crystal & space group & functional & lowest optical phonon at the zone centre (negative if imaginary) [cm⁻¹] & mean lattice thermal conductivity at 300 K [W/(m K)] & mean lattice thermal conductivity at 300 K with a single isotope of each element [W/(m K)] \\
\hline
In$_2$GaPAs$_2$ & Imm2 & r2SCAN & 56.19 & 20.04 & 20.13 \\